Computed values

At the PBEsol level, the (010) surface of SnGeSb2Te5 (Cm) (9.2 Å film) shows a surface energy of 0.28 J/m².
At the PET-OMat-S+D3(BJ) (machine-learned potential) level, the (110) chalcopyrite GaAgS₂ surface (#122) (10.2 Å thick film) shows a surface energy of 0.59 J/m².
At the PBE level, the (001) rock-salt LaS surface (17.4 Å thick film) (remark: doubtful: it includes the strain energy of another functional's geometry) shows a surface energy of 0.54 J/m².
At the PBE level, the (010) surface of VMo4 (Fmmm) (6.7 Å film) shows a surface energy of 2.90 J/m².
According to WC, the (101̄0) Ta₂HfC₃ surface (#164) (8.3 Å thick film) (remark: doubtful: it includes the strain energy of another functional's geometry) has a surface energy of 4.13 J/m².
At the PET-OMAD-S (machine-learned potential) level, the (100) Mo₂W surface (#69) (6.3 Å thick film) shows a surface energy of 3.77 J/m².
According to RPBE, the (010) FeCo surface (#65) (4.0 Å thick film) (remark: doubtful: it includes the strain energy of another functional's geometry) has a surface energy of 2.21 J/m².
In the lab, Fe2O3 (haematite, R-3c) shows a mean surface energy of 1.357 J/m² (surface free energy in vacuo). At the r2SCAN level, the (101̄1) Fe₂O₃ surface (#167) (5.8 Å thick film) (remark: doubtful: it includes the strain energy of another functional's geometry) shows a surface energy of 1.06 J/m².